Within PBEsol, Al at the Σ5 (310)[001] symmetric tilt grain boundary in bcc Mo (one solute atom per 0.78 nm²) (remark: only its sign in r2SCAN was checked against measurements) is found to have a Rice-Wang change in work of separation per solute atom, solute at its most stable site on either fracture surface (negative if embrittling) of -1.14 eV.